Calculated properties

## 4H-SiC, defect pair of Mg substituting for Si and Cl substituting for C ($\mathrm{Mg_{Si}}$–$\mathrm{Cl_{C}}$), 4H polytype, charge 0, spin 1/2, on the hexagonal site of C and the quasi-cubic site of Si, about C1 symmetry, nucleus: C with 4 Si at 1.83 to 1.90 Å, 1.83 Å from the atom with the most spin, the higher in isotropic coupling's size of 2 such
PBEsol on HSE06 geometries results
isotropic ¹³C hyperfine coupling constant: 27.2 MHz
axial component b of the carbon-13 hyperfine tensor (A∥ = a + 2b): 1.88 MHz
Voronoi atomic spin population ρ: 0.030 electrons

## C (space group Fd$\bar{3}$m, cubic), defect pair of a substitutional Be dopant and a substitutional Al dopant ($\mathrm{Be_{C}}$–$\mathrm{Al_{C}}$), charge 0, spin 1/2, about Cs symmetry, nucleus: C with 4 C at 1.53 to 1.54 Å, 2.41 Å from the atom with the most spin, mean of 2 alike
HSE06 results
isotropic ¹³C hyperfine coupling constant: 18.3 MHz
axial component b of the carbon-13 hyperfine tensor (A∥ = a + 2b): 5.09 MHz
Voronoi atomic spin population ρ: 0.035 electrons
local s-channel spin population (PAW-sphere projection): 0.003 electrons
p-orbital spin population in the atom's PAW sphere: 0.025 electrons